First-principles data

Cd<sub>3</sub>PuO<sub>6</sub> (No. 148) was studied in DFT-HSE06, where its calculated energy gap equals 2.50 eV. CaMgPt2P2 (Pmc21) was studied in DFT-r2SCAN (remark: metallic, and in good metals electrons carry most of the heat), where its B/G ratio equals 2.70, its longitudinal wave velocity equals 4.58 km/s, its transverse sound velocity equals 2.28 km/s, its mean sound speed equals 2.56 km/s, its T<sub>D</sub> equals 289 K and its theoretical minimum κ<sub>L</sub> equals 0.73 W/(m·K). Rb<sub>2</sub>HfBr<sub>2</sub>Cl<sub>4</sub> (No. 139) was studied in DFT-HSE06, where its calculated energy gap equals 4.80 eV. FePt<sub>2</sub> (No. 71) was studied in DFT-r2SCAN, where its N(E<sub>F</sub>) equals 0.57 per eV per atom. Within DFT-r2SCAN, SrAs<sub>2</sub>P (No. 12) is found to have an imaginary dielectric function ε<sub>2</sub> (interband only) at 3 eV of 11 and an imaginary dielectric function ε<sub>2</sub> (interband only) at 5 eV of 11. Within r²SCAN+U, CoRuF<sub>6</sub> (No. 1) is found to have a B/G ratio of 2.19, a longitudinal wave velocity of 4.78 km/s, a transverse sound velocity of 2.54 km/s, a mean sound speed of 2.84 km/s, a T<sub>D</sub> of 369 K and a theoretical minimum κ<sub>L</sub> of 1.0 W/(m·K). Sc<sub>3</sub>InO<sub>2</sub> (No. 59) was studied in DFT-r2SCAN, where its V/N equals 18.0 Å^3/atom. Y6IrO12 (R-3) was studied in GW (G₀W₀@r²SCAN), where its calculated direct gap E<sub>g</sub>^dir equals 2.15 eV, its spectral weight of the quasiparticle peak at the VBM equals 0.72 and its Z factor at the conduction band edge equals 0.71. Cs<sub>2</sub>RbRuO<sub>4</sub> (No. 5) was studied in DFT-r2SCAN, where its m<sub>e</sub>* equals 6.10 m₀. Zn<sub>5</sub>Ga<sub>3</sub> (No. 119) was studied in DFT-r2SCAN, where its N(E<sub>F</sub>) equals 0.27 per eV per atom. Within DFT-r2SCAN, CaPdCuAs<sub>2</sub> (No. 119) is found to have a nearest-neighbour As–As distance of 2.48 Å, a Cu–As nearest-neighbor distance of 2.50 Å, a Pd–As nearest-neighbor distance of 2.50 Å and a Ca–As nearest-neighbor distance of 3.21 Å. CaIrF<sub>6</sub>·2H<sub>2</sub>O (No. 14) was studied in DFT-r2SCAN, where its number of 2p electrons per fluorine atom in filled states equals 5.6 and its occupied F 2p band center relative to the valence band maximum equals -4.58 eV.